Calculated properties

CdTe [F-43m], under hydrostatic tension; r2SCAN (remark: past the first instability in r2SCAN); lowest phonon frequency on a small supercell's q-grid at mean linear strain ε = 12% (zone-centre acoustic modes omitted, negative for an unstable mode) -0.54 THz
F2Sr [Fm-3m], C1 fluorite lattice, fully relaxed shear along [100] on the (001) plane; r2SCAN (remark: past the first instability in r2SCAN); lowest vibrational frequency of a small supercell strained 28% in shear (rigid translations removed, imaginary shown as negative) -1.10 THz; lowest vibrational frequency of a small supercell strained 31.5% in shear (rigid translations removed, imaginary shown as negative) -2.01 THz; lowest vibrational frequency of a small supercell strained 35% in shear (rigid translations removed, imaginary shown as negative) -2.69 THz
PtAl2 [Fm-3m], fluorite-type structure, in uniaxial strain normal to (110), lateral lattice held; r2SCAN (remark: past the first instability in r2SCAN); lowest normal-mode frequency of a small supercell at tensile strain ε = 18% (centre-of-mass translations omitted, negative for an unstable mode) -1.02 THz
Rh2Si [Pnma], Co2Si-type structure, axes b < a < c, in tension along [010], other stresses relaxed; r2SCAN (remark: past the first instability in r2SCAN); lowest normal-mode frequency of a small supercell at tensile strain ε = 12.5% (centre-of-mass translations omitted, negative for an unstable mode) -1.41 THz; lowest normal-mode frequency of a small supercell at tensile strain ε = 15% (centre-of-mass translations omitted, negative for an unstable mode) -2.28 THz; lowest normal-mode frequency of a small supercell at tensile strain ε = 17.5% (centre-of-mass translations omitted, negative for an unstable mode) -2.90 THz
CdS [P63mc], wurtzite structure, in shear on (0001) along [2-1-10], other stresses relaxed; r2SCAN; lowest vibrational frequency of a small supercell strained 24.5% in shear (rigid translations removed, imaginary shown as negative) 0.71 THz
HfN [Fm-3m], pure shear stress on the (111) plane in the [11-2] direction; r2SCAN; lowest vibrational frequency of a small supercell strained 21% in shear (rigid translations removed, imaginary shown as negative) 1.51 THz; lowest vibrational frequency of a small supercell strained 24.5% in shear (rigid translations removed, imaginary shown as negative) 0.29 THz
GaSb [F-43m], relaxed [111] tensile loading at a fixed hydrostatic pressure of −2 GPa, stress and strain measured from equilibrium at that pressure; r2SCAN; lowest normal-mode frequency of a small supercell at tensile strain ε = 12.5% (centre-of-mass translations omitted, negative for an unstable mode) 1.66 THz
Al2Cu [I4/mcm], C16 crystal, stretched in the [110] direction, cell otherwise free to relax; r2SCAN (remark: past the first instability in r2SCAN); lowest normal-mode frequency of a small supercell at tensile strain ε = 5% (centre-of-mass translations omitted, negative for an unstable mode) 1.96 THz; lowest normal-mode frequency of a small supercell at tensile strain ε = 10% (centre-of-mass translations omitted, negative for an unstable mode) 1.07 THz
Al3Ir [P63/mmc], Na3As structure, under uniaxial tensile stress along [2-1-10]; r2SCAN (remark: past the first instability in r2SCAN); lowest normal-mode frequency of a small supercell at tensile strain ε = 5% (centre-of-mass translations omitted, negative for an unstable mode) -1.17 THz; lowest normal-mode frequency of a small supercell at tensile strain ε = 10% (centre-of-mass translations omitted, negative for an unstable mode) -2.95 THz; lowest normal-mode frequency of a small supercell at tensile strain ε = 17.5% (centre-of-mass translations omitted, negative for an unstable mode) -4.02 THz
TaAl3 [I4/mmm], D022 structure, under a constant hydrostatic pressure of 8 GPa, in tension along [001], other stresses relaxed, stress and strain counted from the hydrostatic state; r2SCAN (remark: past the first instability in r2SCAN); lowest normal-mode frequency of a small supercell at tensile strain ε = 17.5% (centre-of-mass translations omitted, negative for an unstable mode) -0.66 THz; lowest normal-mode frequency of a small supercell at tensile strain ε = 20% (centre-of-mass translations omitted, negative for an unstable mode) -1.74 THz; lowest normal-mode frequency of a small supercell at tensile strain ε = 22.5% (centre-of-mass translations omitted, negative for an unstable mode) -2.48 THz
AlCo [Pm-3m], isotropic in-plane tensile strain, (100) orientation, out-of-plane lattice spacing optimized; r2SCAN (remark: run without spin, though a magnetic state lies lower at the highest stress); minimum phonon frequency over q-points commensurate with a small supercell at a biaxial strain of 4% (excluding acoustic modes at Γ, imaginary given as negative) 4.99 THz
Al3Nb [I4/mmm], D0₂₂, uniaxial tension along [111], other stresses relaxed; r2SCAN; lowest normal-mode frequency of a small supercell at tensile strain ε = 10% (centre-of-mass translations omitted, negative for an unstable mode) 2.95 THz; lowest normal-mode frequency of a small supercell at tensile strain ε = 12.5% (centre-of-mass translations omitted, negative for an unstable mode) 1.92 THz
Al2MgO4 [Fd-3m], spinel-type structure, shear on the (111) plane in the [1-10] direction, remaining stresses relaxed to zero; r2SCAN (remark: past the first instability in r2SCAN); minimum optical phonon frequency at Γ (28% shear strain, imaginary shown as negative) -0.92 THz; minimum optical phonon frequency at Γ (31.5% shear strain, imaginary shown as negative) -4.44 THz; minimum optical phonon frequency at Γ (35% shear strain, imaginary shown as negative) -6.05 THz; minimum optical phonon frequency at Γ (38.5% shear strain, imaginary shown as negative) -6.96 THz
AsB [F-43m], relaxed [100] tensile loading at a fixed hydrostatic pressure of −2 GPa, stress and strain measured from equilibrium at that pressure; r2SCAN; lowest normal-mode frequency of a small supercell at tensile strain ε = 27.5% (centre-of-mass translations omitted, negative for an unstable mode) 3.24 THz
B2Zr [P6/mmm], AlB2 structure, under uniaxial tensile stress along [2-1-10]; r2SCAN; lowest normal-mode frequency of a small supercell at tensile strain ε = 7.5% (centre-of-mass translations omitted, negative for an unstable mode) 5.49 THz; lowest normal-mode frequency of a small supercell at tensile strain ε = 10% (centre-of-mass translations omitted, negative for an unstable mode) 5.10 THz
Si [P63/mmc], hexagonal-diamond structure, in tension along [2-1-10], other stresses relaxed; r2SCAN; lowest normal-mode frequency of a small supercell at tensile strain ε = 20% (centre-of-mass translations omitted, negative for an unstable mode) 2.40 THz